Within r2SCAN, TiRu₃Ga₂ (No. 123) is found to have a bare intraband plasma frequency ħω_p of 5.68 eV, a smallest principal Drude plasma energy ħω_p of 5.07 eV, a position of the lowest plasmon resonance of 19.41 eV, a solar-weighted absorptance of an optically thick sample of 46 %, a luminous transmittance of a 10 nm thick film of 22 % and a width of the hyperbolic region of 0.00 eV.